1. bixbyite indium(III) oxide, In-site Li, C2-symmetric In site, q = +1, 1 unpaired electron(s), no free-carrier scattering, 1×10²⁰ cm⁻³: HSE06 (partly with r2SCAN force constants) + T-matrix and Boltzmann transport (remark: the same calculation in r2SCAN missed its lab check on dopants that give free carriers; leaves out scattering by the defect's spin or reorientation; rough, as an atom is too loosely held to be harmonic) mean phonon-defect scattering rate from the mass change alone (0.5 THz) 0.013 ns⁻¹, mean phonon-defect scattering rate from the mass change alone (1 THz) 0.18 ns⁻¹, mean phonon-defect scattering rate from the mass change alone (1.5 THz) 0.85 ns⁻¹, mean phonon-defect scattering rate from the mass change alone (2 THz) 2.4 ns⁻¹, mean phonon-defect scattering rate from the mass change alone (3 THz) 11 ns⁻¹, mean phonon-defect scattering rate from the mass change alone (4 THz) 35 ns⁻¹
2. 2-atom iron cluster supported on monolayer HfS2 in the 1T phase, energetically preferred 3D or upright adsorption geometry: r2SCAN+rVV10 shortest Fe-Fe distance within the cluster 2.34 Å, shortest distance to a surface S atom 2.22 Å, net Bader charge on the cluster 0.78 e, net Hirshfeld spin moment on the cluster 6.3 μB, adhesion energy against the free cluster frozen in this shape (positive if bound) 3.41 eV
3. gold (Au) in Fm-3m, Sc at a substitutional site: optB86b-vdW on r2SCAN geometries (remark: not checked against measurements) solution energy (against bulk Sc) -2.58 eV
4. alpha-quartz silicon dioxide, complex of Si-site Zr and a Li interstitial defect, most favourable atomic arrangement for each defect charge: HSE06 (remark: not checked against measurements) transition level above valence band (+1/0) 6.00 eV, pressure coefficient of the transition level's height above the valence band (+1/0) 168 meV/GPa, pressure coefficient of the transition level's depth below the conduction band (+1/0) -63 meV/GPa